DFT results

Task: estimate the HISS result for a Ge dangling bond (backed by two Si and one Ge) near the interface of SiO2 on relaxed Si0.75Ge0.25(001) (0.9 Å into the Si0.75Ge0.25 from interface 1, total charge 0, reaction: Ge• + HCl → Ge-Cl + H) (remark: one path at one site in one model; an end point may not be fully relaxed; not checked against measurements).
Answer: reaction energy from separated reactants to separated products 1.14 eV

Task: estimate the rev-vdW-DF2 result for the reaction [CH3][N]1[SiH]2[N]([CH3])[C]12[CH3]* → cyclo[C(CH3)(NCH3)N(CH3)SiH]* on Ni(111) (remark: not checked against measurements).
Answer: reaction energy (each species adsorbed separately) 1.02 eV